First-principles data

## Al5 Co1 Ni4 (P4/mmm), (110) facet, 4.0 Å slab
PBEsol results
surface energy: 2.01 J/m²